DFT results

compound, symmetry, system, functional, result
K2Pt7, R-3m, (0001) surface, DFT-r2SCAN, specific surface energy 0.90 J/m2
"Si: silicon with 1 As and 1 C added, and 3 Si removed, structure ce8ae5", -, -, PBEsol, E_rel (start = 0) -0.20 eV
molybdenum borocarbide (Mo2BC), Cmcm, (010) face, "learned potential, on a structure that it relaxed and DFT didn't", nitrogen adatom adsorption energy Ead predicted by an ML potential on its own relaxed structure 0.18 eV
TlBi2CuS4, P2/m, -, DFT-r2SCAN, ΔEf -0.40 eV per atom
LuZr2Mo6, P-3m1, (0001) face, DFT-PBE, specific surface energy 2.09 J/m2
BaSrAl4, Imm2, -, DFT-r2SCAN, net spin moment 0.00 μB per atom
strontium niobium oxynitride (SrNbO2N), Ima2, -, r2SCAN+rVV10, ΔEf -2.62 eV per atom
SrNb2CN2, P-3m1, -, DFT-PBE, volume 12.7 Å3/atom
RhPb2, I4/mcm, (110) face, DFT-PBE, workfunction 3.93 eV
Sn dopant in Al12Ga36N48 under an applied strain of +1%, -, -, HSE (32% exact exchange), ΔE_mix (unstrained binary reference) 2 meV per cation
"AlSb on AlGaSb2 at −1% strain, cation first", -, -, DFT-PBEsol, magnitude of the barrier strain 1.37 %
MgSnI4, P3m1, -, r2SCAN+rVV10, volume 37.0 Å3/atom